First-principles data

| compound | space group | case | functional | remark | result |
|---|---|---|---|---|---|
| TaRhNi4 | F-43m | -0.75% biaxial strain in the (001) plane | SevenNet-0 (machine-learned potential) | - | wavenumber of the lowest-lying optical phonon at the Brillouin zone centre (negative if imaginary) -30.57 cm-1 |
| HNTi | F-43m | - | GGA-PBEsol | doubtful: the cell's symmetry or starting geometry may have kept it from a lower structure | wavenumber of the lowest-lying optical phonon at the Brillouin zone centre (negative if imaginary) -176.0 cm-1 |
| S2Se4Zr3 | R3 | under uniaxial strain of -2% in the [0001] direction | PET-OMat-S+D3(BJ) (machine-learned potential) | - | E_strained − E_unstrained 1.694 meV/atom; applied uniaxial stress (σ > 0 for tension) -1.134 GPa |
| AsCaK | P4/nmm | - | GGA-PBEsol | without LO-TO splitting | maximum zone-center phonon frequency (no LO-TO splitting) 227 cm-1 |
| Hf2InN | R-3m | - | rev-vdW-DF2 | - | heat of formation -1.10 eV/atom |
| ordered Sn0.25Si0.25Ge0.5 | R3m | - | r²SCAN | - | mean atomic volume 24.9 A^3/atom |
| CdHgMg2Te4 | P3m1 | (0001) biaxial strain, ε∥ = +2%, ε⊥ = 0 | HSE | doubtful: two programs disagree under PBEsol | theoretical band gap Eg 1.21 eV |
| CdF6Si | Fm-3m | P = 16 GPa | HISS | - | theoretical min. direct gap 9.886 eV |
| AlCuIr2 | Fm-3m | - | r²SCAN | - | density ρ 14.98 g/cm³; average nearest-neighbor distance 2.576 Å; lattice parameter along the a axis 5.949 Å; Ir-site bond length averaged over the 12 nearest neighbours 2.709 Å |
| AlAsIn4P4 | Imm2 | - | r2SCANh | - | theoretical min. direct gap 1.721 eV |
| MoCuZn2 | P4/mmm | - | GGA-PBEsol | - | heat of formation 0.00 eV/atom |
| In2AlGaTe4 | Cm | - | r²SCAN | doubtful | harmonic average of the effective mass of holes over crystal directions 0.486 m0 |
| ordered Cd0.25Zn0.75Se | P-4m2 | - | Stillinger-Weber (force field) | - | mean atomic volume 23.9 A^3/atom |
| HfZrAg | P4/nmm | - | MACE-MPA-0 (machine-learned potential) | - | heat of formation -0.04 eV/atom |
| NbO5V | P4/nmm | P = 3 GPa | CHGNet 0.3.0 (machine-learned potential) | - | mean atomic volume 13.7 A^3/atom |
| ordered Sn0.125Si0.875 | P3m1 | +2.4% (0001) biaxial strain | LDA | - | theoretical band gap Eg 0.00 eV |
| LuCoPO | P4/nmm | +0.75% biaxial strain in the (001) plane | LDA | - | N(E) within ~0.2 eV of EF 0.395 states/eV per atom; spin polarisation in the vicinity of the Fermi level -3.67 %; largest local spin magnetic moment μ_spin 0.401 μ_B |
| BeTe | F-43m | +0.75% uniaxial strain along [001] | r²SCAN | - | mean atomic volume 22.8 A^3/atom |
| hexagonal CoNiP | P-62m | - | GGA-PBEsol | - | wavenumber of the lowest-lying optical phonon at the Brillouin zone centre (negative if imaginary) -29.37 cm-1 |
| Mg2S2Te3Zn3 | R3m | - | HSE | - | theoretical min. direct gap 1.600 eV; harmonic average of the effective mass of holes over crystal directions 0.333 m0 |
| FeB-type HfSi | - | P = 7.5 GPa | GGA-PBEsol | - | wavenumber of the lowest-lying optical phonon at the Brillouin zone centre (negative if imaginary) 119.7 cm-1 |
| HgAlSBr | Cm | on the lattice of HgAlSeBr | GGA-PBEsol | - | average nearest-neighbor distance 2.618 Å; S-site bond length averaged over the 3 nearest neighbours 2.360 Å |
| BRu3Zr | Pm-3m | - | mBEEF | - | mean atomic volume 13.6 A^3/atom |
| ordered AlAs0.5Sb0.5 | R3m | - | SG4 | without LO-TO splitting | maximum zone-center phonon frequency (no LO-TO splitting) 359 cm-1 |